Computed values

| formula | space group | case | method | valence-band deformation potential [eV] |
|---|---|---|---|---|
| zinc-blende GaP | - | temperature: 300, bands: hse06, carriers: holes, doping: 19 | strained cells' levels (r²SCAN, without spin-orbit coupling) | 2.4 |
| Na$_{3}$HTe | Pnma, #62 | - | strained cells' levels (r²SCAN, without spin-orbit coupling) | 1.1 |
| Cu$_{3}$TlS$_{2}$ | Pbcn, #60 | - | strained cells' levels (r²SCAN, without spin-orbit coupling) | 1.8 |
| MgTe$_{2}$ | Pbca, #61 | temperature: 600, bands: hse06, carriers: holes, doping: 19 | strained cells' levels (r²SCAN, without spin-orbit coupling) | 1.6 |
| AuCuAgY$_{3}$Te$_{6}$ | P3m1, #156 | - | strained cells' levels (r²SCAN, without spin-orbit coupling) | 1.8 |
| ordered In$_{0.25}$Ga$_{0.75}$N | Cm, #8 | - | strained cells' levels (r²SCAN, without spin-orbit coupling) | 2.4 |
| cinnabar HgTe | P3121 | temperature: 600, bands: hse06, carriers: holes, doping: 19 | strained cells' levels (r²SCAN, without spin-orbit coupling) | 2.4 |
| B3 BeTe | - | - | strained cells' levels (r²SCAN, without spin-orbit coupling) | 2.1 |
| NaCuIn2Te4 | I-4 | temperature: 600, bands: hse06, carriers: holes, doping: 19 | strained cells' levels (r²SCAN, without spin-orbit coupling) | 1.0 |
| ZnCdHg$_{2}$S$_{4}$ | I$\bar{4}$2m, #121 | temperature: 600, bands: hse06, carriers: holes, doping: 19 | strained cells' levels (r²SCAN, without spin-orbit coupling) | 2.5 |
| Cu2AuVSe4 | P-42c | - | strained cells' levels (r²SCAN, without spin-orbit coupling) | 0.8 |
| Ba3Th3Cu6Sb8 | R3 | temperature: 300, bands: hse06, carriers: holes, doping: 19 | strained cells' levels (r²SCAN, without spin-orbit coupling) | 1.1 |
| ordered CdAs$_{0.25}$P$_{0.75}$ | P2$_{1}$, #4 | temperature: 600, bands: hse06, carriers: holes, doping: 19 | strained cells' levels (r²SCAN, without spin-orbit coupling) | 1.2 |
| CuTeSeI | P2$_{1}$/c, #14 | temperature: 600, bands: hse06, carriers: holes, doping: 19 | strained cells' levels (r²SCAN, without spin-orbit coupling) | 1.2 |
| InZn$_{2}$AuSb$_{8}$ | P2$_{1}$, #4 | temperature: 600, bands: hse06, carriers: holes, doping: 19 | strained cells' levels (r²SCAN, without spin-orbit coupling) | 1.9 |
| AgInTe2 | I-42d | - | strained cells' levels (r²SCAN, without spin-orbit coupling) | 2.8 |